First-principles data

r2SCAN predicts that RuPdGe2 (space group P2_1) (remark: doubtful) has a near-Fermi-level density of states (DOS, window half-width ≈ 0.2 eV) of 0.158 states/eV per atom.
r2SCAN gives Sc2AlP3 (space group P-6m2) (under 5 GPa) a near-Fermi-level density of states (DOS, window half-width ≈ 0.2 eV) of 0.158 states/eV per atom.
LDA predicts that Hf3V2N5 (space group Immm) (lattice parameters set to Hf3Zr2N5 values) has a near-Fermi-level density of states (DOS, window half-width ≈ 0.2 eV) of 0.676 states/eV per atom.
PBEsol gives Pt2Au2CdGe (space group P-6m2) (on the lattice of Ni2Au2CdGe) a near-Fermi-level density of states (DOS, window half-width ≈ 0.2 eV) of 0.415 states/eV per atom.
SCAN predicts that LaNi4Cu (space group P-6m2) (uniaxial [0001] strain of +1.5%) has a near-Fermi-level density of states (DOS, window half-width ≈ 0.2 eV) of 0.748 states/eV per atom, a spin polarization P close to the Fermi level of -54.16 % and a maximum site-projected spin moment of 0.298 μ_B.
PBE predicts that LuNi2B2C (space group I4/mmm) has a near-Fermi-level density of states (DOS, window half-width ≈ 0.2 eV) of 0.496 states/eV per atom.
PBEsol gives Ru4HfZrSi4 (space group P4/mmm) a near-Fermi-level density of states (DOS, window half-width ≈ 0.2 eV) of 0.424 states/eV per atom.
revPBE gives Co2Ni2SiGe (space group P-6m2) (at 4 GPa) a near-Fermi-level density of states (DOS, window half-width ≈ 0.2 eV) of 0.727 states/eV per atom.
PBE gives Hg2BiI (space group P3m1) a near-Fermi-level density of states (DOS, window half-width ≈ 0.2 eV) of 0.429 states/eV per atom and a Fermi-surface average of vF of 6.147 10⁵ m/s.
LDA+SOC gives GaSnB2 (space group R-3m) (under 7.5 GPa) a near-Fermi-level density of states (DOS, window half-width ≈ 0.2 eV) of 0.351 states/eV per atom and a Fermi-surface average of vF of 12.05 10⁵ m/s.
PBE predicts that ZrNiAl (space group P-62m) (lattice parameters set to YNiAl values) has a near-Fermi-level density of states (DOS, window half-width ≈ 0.2 eV) of 0.824 states/eV per atom.
PBE gives a two-dimensional crystal of CuMgO2 (lattice parameters set to SnMgO2 values) a near-Fermi-level density of states (DOS, window half-width ≈ 0.2 eV) of 0.561 states/eV per atom, a spin polarization P close to the Fermi level of -89.79 % and a maximum site-projected spin moment of 0.538 μ_B.